DFT results

bare Si(100), with buckled dimers (p(2×2)), one impact of a neutral 35 eV Ar atom, incident along the normal, aimed at a point 0.1 Å from the middle of the widest gap between the top atoms, on a line that passes 2.00 Å from Si 1.4 Å below the top and 0.10 Å from Si 2.7 Å below the top, slab at 0 K
functional: r2SCAN molecular dynamics
remark: not checked against measurements; the slab is thin for this impact; one trajectory, not a mean
reflected Ar kinetic energy: 0.92 eV
fraction of incident energy retained by the reflected Ar: 2.6 %
kinetic energy of the Si ejected from the back: 9.72 eV
exit angle of the Si ejected from the back (from the normal): 6 degrees
θf (scattered Ar, from normal): 4 degrees
θ_scat of reflected Ar (measured from the incident direction): 176 degrees

bare non-crystalline InGaZnO₄, one impact of a neutral 35 eV Ar atom, incident along the normal, aimed at a point 0.1 Å from the middle of the widest gap between the top atoms, trajectory axis 1.13 Å from O sitting 1.8 Å below the top and 1.83 Å from Zn sitting 2.4 Å below the top, slab temperature 0 K
functional: r2SCAN molecular dynamics
remark: not checked against measurements; one trajectory, not a mean; a learned potential made the glass
reflected Ar kinetic energy: 1.57 eV
fraction of incident energy retained by the reflected Ar: 4.5 %
θf (scattered Ar, from normal): 17 degrees
θ_scat of reflected Ar (measured from the incident direction): 163 degrees